r²SCAN gives Mn2AlO6 (P42/mnm, tetragonal) a formation energy per atom of -2.18 eV atom⁻¹.